Relaxed structures from a DFT study of the etch step (*N)2SiF2 + HF(g) + NH3(g) → (*N)SiF3 + *NH + NH3(g) (HF breaking the Si-N back bond, with NH3 as the proton's relay; once the site has reacted with 1 HF; the site also has a dative bond to *NH2) on β-Si3N4(0001) with 6.0 F and 6.0 NH per nm²

They can include metastable forms, forms that only their symmetry keeps from distorting, and reference structures, such as a clean host or a free molecule. Many lattices were held, and may come from another functional. Learned potentials proposed many of the starting structures, and made any amorphous part.

A slab (10 F, 28 H, 60 N and 45 Si atoms), relaxed in r2SCAN+rVV10 with the first 60 atoms held:
143
Lattice="13.1581 0 0 -6.5791 11.3953 0 0 0 27.5" pbc="T T F"
H 10.907 0.976 6
H 6.859 1.361 6
H 1.971 1.461 6
H 4.328 4.775 6
H 0.28 5.159 6
H 8.55 5.26 6
H -2.251 8.573 6
H 6.859 8.958 6
H 1.971 9.058 6
H 4.546 1.866 6.36
H -0.657 2.727 6.36
H 9.269 3.005 6.359
H -2.033 5.664 6.36
H 5.922 6.525 6.36
H 2.689 6.803 6.359
H 4.546 9.463 6.36
H -0.657 10.323 6.36
H -3.89 10.602 6.359
N 8.772 0 7.197
Si 10.487 0.212 7.197
Si 7.731 1.379 7.197
Si 1.52 2.207 7.197
N -0.203 2.392 7.197
N 4.609 2.426 7.197
N 8.752 2.779 7.197
N 2.193 3.798 7.197
Si 3.908 4.011 7.197
Si 1.152 5.177 7.197
Si 8.099 6.006 7.197
N -1.97 6.225 7.197
N 6.376 6.191 7.197
N 2.173 6.577 7.197
N -4.386 7.597 7.197
Si -2.672 7.809 7.197
Si 7.731 8.975 7.197
Si 1.52 9.804 7.197
N -0.203 9.989 7.197
N 4.609 10.023 7.197
N -4.406 10.375 7.197
N 4.386 0 8.649
N 10.985 1.02 8.649
N 1.97 1.372 8.649
N 6.783 1.406 8.649
Si 5.059 1.591 8.649
Si -1.152 2.42 8.649
Si 9.251 3.586 8.649
N -2.193 3.799 8.649
N 4.406 4.818 8.649
N 0.203 5.205 8.649
N 8.549 5.171 8.649
Si -1.52 5.389 8.649
Si 5.427 6.218 8.649
Si 2.672 7.384 8.649
N 4.386 7.597 8.649
N -2.173 8.617 8.649
N 1.97 8.969 8.649
N 6.782 9.003 8.649
Si 5.059 9.188 8.649
Si -1.152 10.017 8.649
Si -3.908 11.183 8.649
Si 10.492 0.19 10.081
Si 7.747 1.372 10.083
Si 1.511 2.185 10.144
N -0.222 2.395 10.09
N 4.63 2.424 10.099
N 8.761 2.786 10.101
N 2.194 3.779 10.109
Si 3.905 4.002 10.088
Si 1.165 5.162 10.089
Si 8.088 6.016 10.088
N -1.941 6.225 10.106
N 6.363 6.192 10.099
N 2.164 6.586 10.101
N -4.382 7.599 10.103
Si -2.667 7.808 10.094
Si 7.745 8.991 10.092
Si 1.505 9.799 10.094
N -0.22 9.983 10.104
N 4.627 10.01 10.104
N -4.399 10.399 10.113
N 2.203 11.384 10.099
N 10.962 1.019 11.531
N 6.812 1.334 11.52
Si -1.211 2.429 11.49
N 4.34 4.866 11.51
N 0.224 5.106 11.544
N 8.567 5.196 11.53
N -2.213 8.639 11.535
N 1.983 8.981 11.538
N 6.794 8.958 11.531
N 1.912 1.376 11.618
Si 5.104 1.614 11.565
Si 9.227 3.606 11.564
Si -1.488 5.4 11.568
Si 5.414 6.213 11.559
Si 2.66 7.387 11.568
Si 5.082 9.179 11.566
Si -1.173 10.026 11.568
Si -3.922 11.216 11.598
N 4.387 0.029 11.664
N 10.952 3.817 11.654
N 4.379 7.601 11.67
N -0.207 2.367 12.945
N 4.831 2.633 12.91
N 8.698 2.727 12.935
N 6.434 6.153 12.934
N -1.944 6.31 12.941
N 2.107 6.516 12.942
N -0.155 9.952 12.947
N 4.623 10.097 12.937
Si 10.439 0.207 12.963
Si 7.726 1.34 12.971
Si 3.924 4.051 12.966
Si 1.197 5.092 12.973
Si 8.118 6.009 12.978
Si -2.692 7.832 12.978
Si 7.726 8.925 12.978
Si 1.526 9.798 12.98
N -4.474 10.313 12.955
N 8.777 7.58 13.133
N 2.185 11.378 13.127
N 2.239 3.746 13.167
Si 1.711 2.096 13.274
H -0.528 1.56 13.487
H -0.474 3.123 13.581
H 4.825 2.101 13.772
H 9.081 3.055 13.814
H -1.886 5.805 13.818
H 5.962 6.371 13.803
H 2.575 6.78 13.802
H 4.649 9.575 13.806
H -0.619 10.212 13.811
H -4.01 10.584 13.815
F 2.984 1.221 13.862
F 10.944 1.043 14.234
F 4.34 4.941 14.228
F 0.18 5.02 14.213
F 8.615 5.174 14.244
F 6.75 8.889 14.241
F 2.035 8.979 14.25
F 6.79 1.306 14.259
F -2.236 8.664 14.259
F 1.06 1.865 14.779

A slab (11 F, 32 H, 61 N and 45 Si atoms), relaxed in r2SCAN+rVV10 with the first 60 atoms held:
149
Lattice="13.1581 0 0 -6.5791 11.3953 0 0 0 27.5" pbc="T T F"
H 10.907 0.976 6
H 6.859 1.361 6
H 1.971 1.461 6
H 4.328 4.775 6
H 0.28 5.159 6
H 8.55 5.26 6
H -2.251 8.573 6
H 6.859 8.958 6
H 1.971 9.058 6
H 4.546 1.866 6.36
H -0.657 2.727 6.36
H 9.269 3.005 6.359
H -2.033 5.664 6.36
H 5.922 6.525 6.36
H 2.689 6.803 6.359
H 4.546 9.463 6.36
H -0.657 10.323 6.36
H -3.89 10.602 6.359
N 8.772 0 7.197
Si 10.487 0.212 7.197
Si 7.731 1.379 7.197
Si 1.52 2.207 7.197
N -0.203 2.392 7.197
N 4.609 2.426 7.197
N 8.752 2.779 7.197
N 2.193 3.798 7.197
Si 3.908 4.011 7.197
Si 1.152 5.177 7.197
Si 8.099 6.006 7.197
N -1.97 6.225 7.197
N 6.376 6.191 7.197
N 2.173 6.577 7.197
N -4.386 7.597 7.197
Si -2.672 7.809 7.197
Si 7.731 8.975 7.197
Si 1.52 9.804 7.197
N -0.203 9.989 7.197
N 4.609 10.023 7.197
N -4.406 10.375 7.197
N 4.386 0 8.649
N 10.985 1.02 8.649
N 1.97 1.372 8.649
N 6.783 1.406 8.649
Si 5.059 1.591 8.649
Si -1.152 2.42 8.649
Si 9.251 3.586 8.649
N -2.193 3.799 8.649
N 4.406 4.818 8.649
N 0.203 5.205 8.649
N 8.549 5.171 8.649
Si -1.52 5.389 8.649
Si 5.427 6.218 8.649
Si 2.672 7.384 8.649
N 4.386 7.597 8.649
N -2.173 8.617 8.649
N 1.97 8.969 8.649
N 6.782 9.003 8.649
Si 5.059 9.188 8.649
Si -1.152 10.017 8.649
Si -3.908 11.183 8.649
Si 10.489 0.19 10.081
Si 7.745 1.379 10.087
Si 1.512 2.188 10.141
N -0.218 2.39 10.087
N 4.628 2.421 10.102
N 8.759 2.788 10.098
N 2.193 3.781 10.108
Si 3.905 4 10.087
Si 1.163 5.164 10.092
Si 8.09 6.013 10.091
N -1.939 6.223 10.104
N 6.364 6.192 10.096
N 2.161 6.589 10.1
N -4.38 7.598 10.103
Si -2.663 7.803 10.096
Si 7.748 8.99 10.091
Si 1.501 9.803 10.093
N -0.224 9.986 10.107
N 4.625 10.011 10.1
N -4.4 10.403 10.114
N 2.199 11.387 10.101
N 10.968 1.01 11.536
N 6.816 1.357 11.533
Si -1.212 2.423 11.482
N 4.345 4.861 11.509
N 8.557 5.189 11.536
N -2.202 8.618 11.547
N 1.98 8.989 11.538
N 6.795 8.959 11.529
N 1.908 1.386 11.623
Si 5.103 1.609 11.569
Si 9.233 3.603 11.564
N 10.957 3.809 11.615
N 0.224 5.117 11.553
Si -1.493 5.392 11.568
Si 5.409 6.215 11.551
Si 2.66 7.398 11.56
Si 5.083 9.175 11.557
Si -1.177 10.016 11.574
Si -3.928 11.222 11.601
N 4.384 0.024 11.671
N 4.377 7.602 11.651
N 4.794 2.613 12.916
N 8.74 2.727 12.945
N 6.42 6.169 12.926
N 2.119 6.534 12.937
N 4.615 10.081 12.93
Si 10.442 0.194 12.963
Si 7.744 1.362 12.981
N -0.214 2.356 12.952
Si 3.919 4.052 12.962
Si 1.195 5.123 12.981
Si 8.101 6.002 12.984
N -1.97 6.267 12.953
Si -2.689 7.799 12.985
Si 7.729 8.917 12.974
Si 1.524 9.805 12.981
N -0.156 9.955 12.95
N -4.477 10.309 12.952
N 8.774 7.571 13.134
N 2.187 11.382 13.137
N 2.234 3.769 13.156
Si 1.681 2.138 13.265
H -0.528 1.519 13.452
H -0.581 3.079 13.59
H 4.783 2.082 13.779
H 9.273 2.989 13.776
H -2.066 5.66 13.77
H 5.946 6.369 13.798
H 2.573 6.813 13.8
H 4.639 9.554 13.796
H -0.62 10.22 13.812
H -3.986 10.553 13.805
F 2.897 1.219 13.895
F 4.341 4.931 14.232
F 6.754 8.894 14.243
F 10.975 0.982 14.257
F 6.796 1.324 14.264
F 0.245 5.086 14.264
F 8.534 5.183 14.272
F -2.236 8.648 14.26
F 2.032 8.985 14.254
F -2.188 3.812 14.648
F 1.054 2.024 14.841
H -1.676 3.521 15.54
H -0.062 2.701 16.188
N -0.911 3.092 16.598
H -1.368 2.368 17.141
H -0.649 3.845 17.224

A slab (11 F, 32 H, 61 N and 45 Si atoms), relaxed in r2SCAN+rVV10 with the first 60 atoms held:
149
Lattice="13.1581 0 0 -6.5791 11.3953 0 0 0 27.5" pbc="T T F"
H 10.907 0.976 6
H 6.859 1.361 6
H 1.971 1.461 6
H 4.328 4.775 6
H 0.28 5.159 6
H 8.55 5.26 6
H -2.251 8.573 6
H 6.859 8.958 6
H 1.971 9.058 6
H 4.546 1.866 6.36
H -0.657 2.727 6.36
H 9.269 3.005 6.359
H -2.033 5.664 6.36
H 5.922 6.525 6.36
H 2.689 6.803 6.359
H 4.546 9.463 6.36
H -0.657 10.323 6.36
H -3.89 10.602 6.359
N 8.772 0 7.197
Si 10.487 0.212 7.197
Si 7.731 1.379 7.197
Si 1.52 2.207 7.197
N -0.203 2.392 7.197
N 4.609 2.426 7.197
N 8.752 2.779 7.197
N 2.193 3.798 7.197
Si 3.908 4.011 7.197
Si 1.152 5.177 7.197
Si 8.099 6.006 7.197
N -1.97 6.225 7.197
N 6.376 6.191 7.197
N 2.173 6.577 7.197
N -4.386 7.597 7.197
Si -2.672 7.809 7.197
Si 7.731 8.975 7.197
Si 1.52 9.804 7.197
N -0.203 9.989 7.197
N 4.609 10.023 7.197
N -4.406 10.375 7.197
N 4.386 0 8.649
N 10.985 1.02 8.649
N 1.97 1.372 8.649
N 6.783 1.406 8.649
Si 5.059 1.591 8.649
Si -1.152 2.42 8.649
Si 9.251 3.586 8.649
N -2.193 3.799 8.649
N 4.406 4.818 8.649
N 0.203 5.205 8.649
N 8.549 5.171 8.649
Si -1.52 5.389 8.649
Si 5.427 6.218 8.649
Si 2.672 7.384 8.649
N 4.386 7.597 8.649
N -2.173 8.617 8.649
N 1.97 8.969 8.649
N 6.782 9.003 8.649
Si 5.059 9.188 8.649
Si -1.152 10.017 8.649
Si -3.908 11.183 8.649
N 8.771 0.007 10.096
Si 10.488 0.201 10.088
Si 7.738 1.392 10.091
Si 1.499 2.207 10.099
N -0.225 2.395 10.097
N 4.637 2.422 10.097
N 8.753 2.8 10.105
Si 3.916 3.996 10.105
Si 1.165 5.181 10.098
Si 8.087 6.007 10.092
N -1.941 6.215 10.107
N 6.356 6.18 10.105
N 2.177 6.594 10.102
N 8.774 7.591 10.107
Si -2.666 7.796 10.093
Si 7.743 8.981 10.093
Si 1.512 9.818 10.084
N -0.214 9.978 10.098
N 4.624 10.012 10.104
N -4.389 10.374 10.097
N 2.199 3.796 10.161
N 10.948 1.024 11.529
N 2.013 1.34 11.461
N 6.79 1.384 11.535
N 8.573 5.202 11.536
N -2.194 8.613 11.539
N 2.001 9.015 11.526
N 6.808 8.993 11.548
Si 5.069 1.569 11.552
Si -1.168 2.409 11.563
Si 9.244 3.608 11.57
N 4.372 4.819 11.571
N 0.236 5.152 11.554
Si -1.491 5.377 11.569
Si 5.418 6.216 11.574
Si 2.662 7.423 11.555
Si 5.088 9.194 11.572
Si -1.149 9.991 11.565
Si -3.896 11.175 11.565
N -2.194 3.802 11.66
N 4.386 7.604 11.668
N -2.175 11.373 11.655
H 2.139 1.944 12.268
N 4.534 2.443 12.918
N 8.687 2.751 12.946
N 6.454 6.198 12.932
N -1.974 6.277 12.938
N 2.077 6.593 12.927
N -0.135 9.942 12.945
N 4.612 10.101 12.944
Si 10.46 0.233 12.978
Si 7.723 1.359 12.978
N -0.196 2.424 12.958
Si 3.97 4.027 13.039
Si 1.152 5.18 13.006
Si 8.136 6.038 12.974
Si -2.676 7.812 12.98
Si 7.754 8.981 12.994
Si 1.551 9.821 12.977
N -4.437 10.37 12.98
N 8.767 0.008 13.129
N -4.37 7.616 13.14
H 0.33 1.582 13.159
N 2.295 3.98 13.558
H 4.364 1.839 13.718
H -0.698 2.687 13.797
H 9.128 3.034 13.814
H -1.968 5.749 13.802
H 6.002 6.47 13.797
H 2.579 6.827 13.777
H 4.647 9.584 13.815
H -0.609 10.236 13.791
H -3.854 10.603 13.794
F 8.625 5.212 14.249
F 10.917 1.044 14.272
F 6.759 1.334 14.252
F 4.634 4.795 14.28
F 0.138 5.169 14.252
F -2.182 8.605 14.275
F 6.781 8.941 14.261
F 2.066 9.007 14.25
Si 2.108 3.569 15.195
N -2.603 11.285 15.388
H 4.865 0.376 15.485
F 0.827 2.728 15.553
F 3.33 2.657 15.63
H -2.447 10.331 15.701
H 3.356 0.326 16.063
F 2.133 4.806 16.166

A slab (11 F, 32 H, 61 N and 45 Si atoms), relaxed in r2SCAN+rVV10 with the first 60 atoms held:
149
Lattice="13.1581 0 0 -6.5791 11.3953 0 0 0 27.5" pbc="T T F"
H 10.907 0.976 6
H 6.859 1.361 6
H 1.971 1.461 6
H 4.328 4.775 6
H 0.28 5.159 6
H 8.55 5.26 6
H -2.251 8.573 6
H 6.859 8.958 6
H 1.971 9.058 6
H 4.546 1.866 6.36
H -0.657 2.727 6.36
H 9.269 3.005 6.359
H -2.033 5.664 6.36
H 5.922 6.525 6.36
H 2.689 6.803 6.359
H 4.546 9.463 6.36
H -0.657 10.323 6.36
H -3.89 10.602 6.359
N 8.772 0 7.197
Si 10.487 0.212 7.197
Si 7.731 1.379 7.197
Si 1.52 2.207 7.197
N -0.203 2.392 7.197
N 4.609 2.426 7.197
N 8.752 2.779 7.197
N 2.193 3.798 7.197
Si 3.908 4.011 7.197
Si 1.152 5.177 7.197
Si 8.099 6.006 7.197
N -1.97 6.225 7.197
N 6.376 6.191 7.197
N 2.173 6.577 7.197
N -4.386 7.597 7.197
Si -2.672 7.809 7.197
Si 7.731 8.975 7.197
Si 1.52 9.804 7.197
N -0.203 9.989 7.197
N 4.609 10.023 7.197
N -4.406 10.375 7.197
N 4.386 0 8.649
N 10.985 1.02 8.649
N 1.97 1.372 8.649
N 6.783 1.406 8.649
Si 5.059 1.591 8.649
Si -1.152 2.42 8.649
Si 9.251 3.586 8.649
N -2.193 3.799 8.649
N 4.406 4.818 8.649
N 0.203 5.205 8.649
N 8.549 5.171 8.649
Si -1.52 5.389 8.649
Si 5.427 6.218 8.649
Si 2.672 7.384 8.649
N 4.386 7.597 8.649
N -2.173 8.617 8.649
N 1.97 8.969 8.649
N 6.782 9.003 8.649
Si 5.059 9.188 8.649
Si -1.152 10.017 8.649
Si -3.908 11.183 8.649
Si 10.491 0.188 10.081
Si 7.746 1.372 10.086
Si 1.51 2.186 10.139
N -0.221 2.396 10.088
N 4.631 2.424 10.101
N 8.763 2.785 10.098
N 2.195 3.778 10.11
Si 3.907 3.999 10.09
Si 1.168 5.162 10.087
Si 8.087 6.016 10.088
N -1.941 6.225 10.105
N 6.361 6.192 10.102
N 2.165 6.588 10.103
N -4.382 7.6 10.104
Si -2.665 7.809 10.096
Si 7.746 8.992 10.092
Si 1.5 9.799 10.097
N -0.223 9.984 10.105
N 4.628 10.008 10.104
N -4.4 10.399 10.108
N 2.202 11.383 10.1
N 10.969 1.012 11.533
N 6.816 1.344 11.527
Si -1.211 2.425 11.484
N 4.34 4.858 11.518
N 0.227 5.105 11.543
N 8.567 5.195 11.529
N -2.206 8.632 11.542
N 1.969 8.984 11.547
N 6.797 8.97 11.539
N 4.386 0.03 11.649
N 1.898 1.37 11.612
Si 5.107 1.611 11.569
Si 9.234 3.607 11.557
N -2.2 3.814 11.641
Si -1.485 5.395 11.561
Si 5.408 6.21 11.562
Si 2.654 7.394 11.571
Si 5.081 9.179 11.568
Si -1.17 10.026 11.579
Si -3.916 11.217 11.589
N 4.376 7.601 11.671
N -0.21 2.37 12.948
N 4.821 2.614 12.921
N 8.726 2.728 12.926
N 6.431 6.154 12.935
N -1.947 6.29 12.936
N 2.106 6.517 12.945
N 4.621 10.093 12.941
Si 10.434 0.203 12.964
Si 7.736 1.355 12.979
Si 3.922 4.036 12.972
Si 1.196 5.096 12.972
Si 8.115 6.005 12.976
Si -2.685 7.814 12.979
Si 7.743 8.927 12.974
Si 1.502 9.806 12.991
N -0.173 9.974 12.967
N -4.439 10.303 12.951
N 8.778 7.572 13.13
N 2.182 11.38 13.131
N 2.231 3.744 13.171
Si 1.692 2.098 13.256
H -0.55 1.574 13.494
H -0.475 3.137 13.571
H 4.82 2.064 13.776
H 9.089 3.069 13.809
H -1.881 5.789 13.814
H 5.955 6.345 13.809
H 2.564 6.791 13.807
H 4.589 9.549 13.797
H -0.647 10.309 13.814
H -3.844 10.484 13.754
F 2.952 1.233 13.853
F 10.952 1.036 14.236
F 4.335 4.93 14.234
F 0.18 5.021 14.215
F 8.603 5.172 14.248
F 2.037 8.981 14.249
F 6.841 1.387 14.284
F -2.242 8.599 14.285
F 6.791 8.917 14.263
F 1.041 1.85 14.791
F -1.689 11.145 15.178
H -2.594 11.03 15.603
H 2.058 0.348 15.86
H -4.5 10.121 16.125
N -3.969 10.978 16.245
H -3.877 11.132 17.243

A slab (11 F, 32 H, 61 N and 45 Si atoms), relaxed in r2SCAN+rVV10 with the first 60 atoms held:
149
Lattice="13.1581 0 0 -6.5791 11.3953 0 0 0 27.5" pbc="T T F"
H 10.907 0.976 6
H 6.859 1.361 6
H 1.971 1.461 6
H 4.328 4.775 6
H 0.28 5.159 6
H 8.55 5.26 6
H -2.251 8.573 6
H 6.859 8.958 6
H 1.971 9.058 6
H 4.546 1.866 6.36
H -0.657 2.727 6.36
H 9.269 3.005 6.359
H -2.033 5.664 6.36
H 5.922 6.525 6.36
H 2.689 6.803 6.359
H 4.546 9.463 6.36
H -0.657 10.323 6.36
H -3.89 10.602 6.359
N 8.772 0 7.197
Si 10.487 0.212 7.197
Si 7.731 1.379 7.197
Si 1.52 2.207 7.197
N -0.203 2.392 7.197
N 4.609 2.426 7.197
N 8.752 2.779 7.197
N 2.193 3.798 7.197
Si 3.908 4.011 7.197
Si 1.152 5.177 7.197
Si 8.099 6.006 7.197
N -1.97 6.225 7.197
N 6.376 6.191 7.197
N 2.173 6.577 7.197
N -4.386 7.597 7.197
Si -2.672 7.809 7.197
Si 7.731 8.975 7.197
Si 1.52 9.804 7.197
N -0.203 9.989 7.197
N 4.609 10.023 7.197
N -4.406 10.375 7.197
N 4.386 0 8.649
N 10.985 1.02 8.649
N 1.97 1.372 8.649
N 6.783 1.406 8.649
Si 5.059 1.591 8.649
Si -1.152 2.42 8.649
Si 9.251 3.586 8.649
N -2.193 3.799 8.649
N 4.406 4.818 8.649
N 0.203 5.205 8.649
N 8.549 5.171 8.649
Si -1.52 5.389 8.649
Si 5.427 6.218 8.649
Si 2.672 7.384 8.649
N 4.386 7.597 8.649
N -2.173 8.617 8.649
N 1.97 8.969 8.649
N 6.782 9.003 8.649
Si 5.059 9.188 8.649
Si -1.152 10.017 8.649
Si -3.908 11.183 8.649
Si 10.489 0.189 10.08
Si 7.743 1.373 10.086
Si 1.514 2.188 10.14
N -0.22 2.396 10.089
N 4.63 2.421 10.105
N 8.762 2.785 10.102
N 2.195 3.781 10.107
Si 3.908 4 10.089
Si 1.166 5.162 10.087
Si 8.09 6.015 10.088
N -1.941 6.223 10.107
N 6.364 6.192 10.099
N 2.163 6.588 10.1
N -4.381 7.6 10.102
Si -2.666 7.807 10.095
Si 7.746 8.992 10.091
Si 1.503 9.801 10.093
N -0.221 9.983 10.104
N 4.627 10.01 10.103
N -4.402 10.402 10.113
N 2.201 11.385 10.097
N 10.963 1.017 11.529
N 6.809 1.335 11.522
Si -1.209 2.423 11.486
N 4.339 4.869 11.509
N 0.223 5.106 11.543
N 8.572 5.195 11.53
N -2.21 8.636 11.536
N 1.983 8.984 11.536
N 6.793 8.954 11.53
N 1.916 1.385 11.615
Si 5.1 1.615 11.584
Si 9.229 3.602 11.566
Si -1.489 5.399 11.568
Si 5.414 6.212 11.559
Si 2.659 7.392 11.564
Si 5.083 9.178 11.564
Si -1.173 10.027 11.57
Si -3.924 11.219 11.6
N 4.384 0.026 11.669
N -2.2 3.812 11.66
N 4.379 7.601 11.671
N -0.2 2.34 12.947
N 4.813 2.623 12.926
N 8.7 2.725 12.935
N 6.437 6.149 12.932
N -1.941 6.308 12.943
N 2.096 6.532 12.941
N -0.156 9.953 12.949
N 4.631 10.098 12.937
Si 10.44 0.205 12.961
Si 7.727 1.338 12.972
Si 3.933 4.051 12.968
Si 1.196 5.104 12.968
Si 8.12 6.006 12.977
Si -2.689 7.83 12.979
Si 7.726 8.919 12.975
Si 1.525 9.799 12.979
N -4.478 10.308 12.952
N 8.779 7.576 13.133
N 2.19 11.375 13.12
N 2.242 3.764 13.16
Si 1.705 2.121 13.265
H -0.518 1.518 13.469
H -0.484 3.081 13.594
H 4.877 2.176 13.844
H 9.056 3.067 13.82
H -1.905 5.794 13.816
H 5.963 6.354 13.804
H 2.576 6.793 13.794
H 4.651 9.573 13.803
H -0.608 10.263 13.803
H -3.999 10.567 13.808
F 2.909 1.201 13.881
F 10.95 1.039 14.233
F 0.193 5.024 14.223
F 4.32 4.976 14.219
F 8.621 5.173 14.244
F 6.751 8.882 14.24
F 2.042 8.982 14.249
F 6.8 1.286 14.255
F -2.238 8.66 14.262
F 1.059 2.027 14.825
F 4.858 2.404 15.793
H 4.04 2.833 16.183
H 1.996 3.018 16.216
H 2.743 4.461 16.451
N 2.771 3.477 16.692
H 2.63 3.396 17.692

A slab (11 F, 32 H, 61 N and 45 Si atoms), relaxed in r2SCAN+rVV10 with the first 60 atoms held:
149
Lattice="13.1581 0 0 -6.5791 11.3953 0 0 0 27.5" pbc="T T F"
H 10.907 0.976 6
H 6.859 1.361 6
H 1.971 1.461 6
H 4.328 4.775 6
H 0.28 5.159 6
H 8.55 5.26 6
H -2.251 8.573 6
H 6.859 8.958 6
H 1.971 9.058 6
H 4.546 1.866 6.36
H -0.657 2.727 6.36
H 9.269 3.005 6.359
H -2.033 5.664 6.36
H 5.922 6.525 6.36
H 2.689 6.803 6.359
H 4.546 9.463 6.36
H -0.657 10.323 6.36
H -3.89 10.602 6.359
N 8.772 0 7.197
Si 10.487 0.212 7.197
Si 7.731 1.379 7.197
Si 1.52 2.207 7.197
N -0.203 2.392 7.197
N 4.609 2.426 7.197
N 8.752 2.779 7.197
N 2.193 3.798 7.197
Si 3.908 4.011 7.197
Si 1.152 5.177 7.197
Si 8.099 6.006 7.197
N -1.97 6.225 7.197
N 6.376 6.191 7.197
N 2.173 6.577 7.197
N -4.386 7.597 7.197
Si -2.672 7.809 7.197
Si 7.731 8.975 7.197
Si 1.52 9.804 7.197
N -0.203 9.989 7.197
N 4.609 10.023 7.197
N -4.406 10.375 7.197
N 4.386 0 8.649
N 10.985 1.02 8.649
N 1.97 1.372 8.649
N 6.783 1.406 8.649
Si 5.059 1.591 8.649
Si -1.152 2.42 8.649
Si 9.251 3.586 8.649
N -2.193 3.799 8.649
N 4.406 4.818 8.649
N 0.203 5.205 8.649
N 8.549 5.171 8.649
Si -1.52 5.389 8.649
Si 5.427 6.218 8.649
Si 2.672 7.384 8.649
N 4.386 7.597 8.649
N -2.173 8.617 8.649
N 1.97 8.969 8.649
N 6.782 9.003 8.649
Si 5.059 9.188 8.649
Si -1.152 10.017 8.649
Si -3.908 11.183 8.649
Si 10.482 0.189 10.077
Si 7.739 1.379 10.087
Si 1.519 2.19 10.146
N -0.22 2.379 10.107
N 4.618 2.418 10.098
N 8.767 2.783 10.102
N 2.195 3.786 10.09
Si 3.905 4.001 10.082
Si 1.167 5.166 10.085
Si 8.096 6.013 10.089
N -1.956 6.207 10.109
N 6.372 6.197 10.094
N 2.171 6.588 10.1
N -4.384 7.601 10.104
Si -2.667 7.798 10.093
Si 7.745 8.995 10.089
Si 1.497 9.805 10.089
N -0.228 9.987 10.107
N 4.623 10.011 10.1
N -4.412 10.411 10.114
N 2.192 11.389 10.095
N 10.949 0.999 11.533
N 6.787 1.355 11.519
Si -1.185 2.374 11.53
N 4.375 4.859 11.498
N 0.221 5.13 11.535
N 8.586 5.183 11.526
N -2.21 8.618 11.536
N 1.978 8.99 11.53
N 6.787 8.964 11.528
N 1.926 1.412 11.635
Si 5.074 1.6 11.565
Si 9.246 3.587 11.571
Si -1.491 5.379 11.573
Si 5.426 6.22 11.552
Si 2.667 7.405 11.557
Si 5.076 9.189 11.566
Si -1.19 10.014 11.568
Si -3.949 11.232 11.605
N 4.366 0.016 11.678
N -2.177 3.778 11.693
N 4.386 7.607 11.666
N 4.72 2.575 12.923
N 8.686 2.722 12.937
Si 3.924 4.062 12.942
N 6.444 6.144 12.925
N -1.948 6.285 12.948
N 2.108 6.568 12.937
N -0.179 9.931 12.949
N 4.585 10.094 12.945
N -4.463 10.277 12.941
Si 10.395 0.208 12.96
Si 7.7 1.346 12.971
N -0.192 2.218 13.027
Si 1.189 5.158 12.958
Si 8.127 5.985 12.976
Si -2.688 7.808 12.977
Si 7.731 8.896 12.96
Si 1.5 9.793 12.972
N 2.242 3.825 13.053
N 8.782 7.557 13.127
N 2.142 11.371 13.108
Si 1.661 2.228 13.283
H -0.327 1.289 13.528
H -0.613 2.848 13.722
H 4.704 2.049 13.788
H 9.142 2.986 13.804
H -1.903 5.77 13.821
H 5.972 6.349 13.798
H 2.554 6.841 13.804
H 4.472 9.51 13.767
H -0.64 10.184 13.815
H -3.947 10.5 13.783
F 2.692 1.187 14.001
F 10.788 1.104 14.219
F 4.349 4.924 14.22
F 0.214 5.1 14.217
F 8.609 5.157 14.249
F 6.748 8.827 14.226
F 6.755 1.315 14.254
F -2.246 8.647 14.261
F 2.026 8.993 14.25
F 1.197 2.589 14.936
N 0.016 0.208 15.072
H 6.269 10.645 15.098
H 0.963 0.22 15.437
H -0.134 3.078 15.597
H 12.607 0.752 15.717
F -1.069 3.171 15.749
